DFT results

Compound, Symmetry, Functional, Mean density of states in a window of roughly ±0.2 eV centred on E_F [states/eV per atom]
ScGeSe₃, No. 36, r2SCAN+rVV10, 0.235